First-principles data

According to HSE06 ΔSCF on r2SCAN geometries, amorphous In-Ga-Zn-O (In:Ga:Zn = 3:1:1) (undefected host, quenched structure no. 5) (remark: such values missed their lab check; a learned potential made the glass) has a change in mean BE(O 1s) − mean BE(In 3d) vs. crystalline In2O3 of 0.03 eV, a Δ[E_B(O 1s) − E_B(Ga 2p)] (mean binding energies, relative to crystalline β-Ga2O3) of -0.40 eV and a change in mean BE(O 1s) − mean BE(Zn 2p) vs. crystalline ZnO of -0.48 eV.